First-principles data

Ti6Nb3FeRu2 [Cmmm] (-1.5% uniaxial strain along [100]) was studied in r²SCAN, where its longest distance from Ru to its first shell of neighbours equals 2.678 Å and its mean transverse strain equals 0.682 %. TiRuSi [Pnma, no. 62] (uniaxial strain ∥ [010]: -1%) was studied in r²SCAN, where its longest distance from Ru to its first shell of neighbours equals 2.408 Å and its mean transverse strain equals 0.341 %.